Calculated properties

formula, space group, theory, remark, formation energy [eV/atom]
Ag₃TiF₇, "Cm, No. 8", TM, doubtful: it includes the strain energy of another functional's geometry, -2.09